Computed values

[PBE0-D3(BJ)//ωB97X-D3(BJ)] electron-impact cracking of SiBrI gas to SiI⁺ + Br + 2e⁻ (remark: not checked against measurements): thermochemical reaction threshold ΔE(0 K) = 10.94 eV
[B2GP-PLYP-D3(BJ)//ωB97X-D3(BJ)] gaseous CCl3O, name: trichloromethoxy radical (remark: not checked against measurements): IE_v = 11.52 eV, ionization energy (adiabatic, cation in loosely held pieces) = 8.09 eV, vertical EA = 3.80 eV, vertical detachment energy (VDE) of the anion = 5.68 eV
[r2SCAN] additional Mg atom in F-doped silica glass (SiOF) with 7% F, charge state q = +2, lowest-energy site per supercell, averaged over supercells (remark: this method missed its lab check; the glass is a bond-switching model): distance from Mg to its nearest neighbor = 2.00 angstrom
[LDA] La-doped, O-deficient anatase TiO2 (2 La_Ti + 1 V_O in 12 f.u.), space group P1, fully optimized lattice, most stable atomic arrangement found (remark: not checked against measurements; the anatase cell is partly reconstructed): computed energy band gap = 2.92 eV
[r²SCAN with HSE06 band edges] zinc blende AlAs, interstitial O atom (O_i), atoms exchanged with reservoirs of the pure elements (remark: a lower state may be missing; not checked against measurements): formation energy (EF = Eg/2) = -1.58 eV, most stable charge state with the Fermi level at midgap = 0.00 e
[HSE06] cubic diamond (C), N substitutional paired with a Si substitutional (N_C–Si_C), ground-state structure at each charge state q: E(0/+1) - E_VBM = 3.48 eV, ∂(ε(+1/0) − E_VBM)/∂P = 12 meV/GPa, pressure derivative of the (+1/0) level depth below the conduction-band minimum = -6 meV/GPa
[r²SCAN+rVV10//rev-vdW-DF2] H2(ads) on C6H6-precovered Mo(110) with a C6H6 areal density of 2.3 × 10^14 cm⁻², 1.75 nm² surface supercell (remark: the same calculation in rev-vdW-DF2 missed its lab check on clean surfaces): ΔE_ads (negative for stable adsorption) = -0.53 eV
[DD-r²SCAN] β-Si3N4, substitutional Sb impurity at the Si site (Sb_Si), total spin moment of 1 μB in the 0 charge state and 0 μB in the -1 charge state, with a metastable structure in the -1 charge state (remark: one charge is never the lowest (negative U); such values missed their lab check): relaxation energy in charge state 0, from the equilibrium geometry of charge state -1 = 1.16 eV, S (q = 0, from the q = -1 geometry) = 30, effective harmonic phonon energy of the q = 0 potential energy curve in the 0/-1 configuration coordinate diagram = 33 meV, relaxation energy in charge state -1, from the equilibrium geometry of charge state 0 = 1.19 eV, S (q = -1, from the q = 0 geometry) = 27, effective harmonic phonon energy of the q = -1 potential energy curve in the 0/-1 configuration coordinate diagram = 39 meV
[r²SCAN+rVV10] a single Mo adatom on one layer of pseudomorphic Pt on Ru(0001) (remark: this method missed its lab check on metal adatoms; the added element's arrangement is assumed): energy of adsorption from the free atom (negative for stable adsorption) = -3.357 eV
[r²SCAN+rVV10] OH-terminated amorphous HfO2 (6.7 OH nm⁻²), H2O adsorbed on a full inhibitor layer of ethanethiol (bound by EtSH + OH* → C2H5S* + H2O; 3.3 per nm²), 1.19 nm² surface unit cell (remark: one patch of a glass that a learned potential made; the reference surface relaxed to a lower form): change in the cell's dipole moment on adsorption (positive if its positive end points outward) = 0.16 e Å, vibrational zero-point term in the adsorption energy = 0.10 eV
[HSE06] substitutional O at the Se site in a freestanding 2H-WSe2 monolayer under a tensile biaxial strain of 2% (remark: not checked against measurements): formation energy of the neutral defect relative to gas-phase O2 and solid Se = -1.03 eV
[HSE06-D3(BJ)//r²SCAN+rVV10 with a CCSD(T) cluster correction] Si(111) with each surface Si atom capped by one hydrogen atom, reaction Si-H* + ZrCl4 → Si-ZrCl3* + HCl (ligand exchange on a hydrogen-ended surface), 1.15 nm² surface cell (remark: not checked against measurements): energy change on reactant adsorption (adsorbed minus separated) = -0.52 eV, net energy change from isolated reactants to isolated products = 1.21 eV, energy of the adsorbed products relative to the separated reactants, prior to desorption = 1.08 eV, ΔE for desorption of the volatile product = 0.12 eV